Crystal; Case; Theory; Remark; log10 of the forward rate constant in s⁻¹ at 200 °C; log10 of the forward rate constant in s⁻¹ at 300 °C; log10 of the forward rate constant in s⁻¹ at 400 °C
HF* → F* + H* on F-precovered Ru(0001) (11.8 F atoms/nm²); periodic surface cell of 1.02 square nanometres; harmonic transition-state theory on optB88-vdW//rev-vdW-DF2; "the same calculation in rev-vdW-DF2 missed its lab check on clean surfaces' barriers; an adsorbed state may be short-lived"; -4.3; -1.2; 1.0
dissociation of adsorbed Al(CH3)2Cl into Al(CH3)2* and Cl* on the Al/Ni-terminated (110) surface of NiAl at a Cl precoverage of 7.5 nm⁻²; periodic surface cell of 0.94 square nanometres; harmonic transition-state theory on rev-vdW-DF2; "this method missed its lab check on clean surfaces' barriers; the layer rearranges into a higher form than its reference, and a lower one may exist; an adsorbed state may be short-lived; no saddle was found on the path; may be too fast, as any rise to the separated fragments isn't counted"; 4.2; 5.9; 7.1